With PBEsol, we obtain for HfZrNbN3 (P-3m1) a near-Fermi-level density of states (DOS, window half-width ≈ 0.4 eV) of 0.386 states/eV per atom.